Computed values

We ran PBE on the (001) face of Hf₂TiN₃ (Immm, No. 71) (9.4 Å film) and found that its work function φ is 3.6 eV.
We ran PBE on the (100) face of SnPb₂CGe₂ (I-4m2, No. 119) (6.2 Å film) and found that its work function φ is 4.0 eV.
We ran PBEsol on the (10-10) face of Bi₂Se (P-3m1, No. 164) (10.8 Å film) and found that its work function φ is 4.2 eV.
When the (001) face of rock-salt InN (4.7 Å film) is calculated with PBE, the work function φ is 4.3 eV.
When the (110) face of half-Heusler MgCuSn (10.9 Å film) is calculated with PBEsol, the work function φ is 4.3 eV.
When the (110) face of Mo₆C₅ (C2/m, No. 12) (8.9 Å film) is calculated with PBE, the work function φ is 4.1 eV.
We ran PBE on the (100) face of LiFeP (P4/nmm, No. 129) (3.7 Å film) (remark: doubtful) and found that its work function φ is 4.0 eV.
When the (010) face of CuIn₂ (C2/m, No. 12) (5.3 Å film) is calculated with LDA, the work function φ is 4.3 eV.
We ran PBE on the (001) face of orthorhombic Mo₂C (5.2 Å film) and found that its work function φ is 4.2 eV. As measured, Mo2C (phase not stated) has a work function of 4.74 eV.
We ran LDA on the (10-10) face of Mg₅Pb (P-62m, No. 189) (14.5 Å film) and found that its work function φ is 3.6 eV.
We ran PBEsol on the (100) face of RuNi₂Al₃ (Cmmm, No. 65) (4.0 Å film) and found that its work function φ is 4.8 eV.
We ran PBEsol on a slab model of the (010) surface of Th₂SiGe (about 12 Å thick (on the ordered crystal's own axes), with Zr for the outermost Th) and found that its work function φ is 3.9 eV.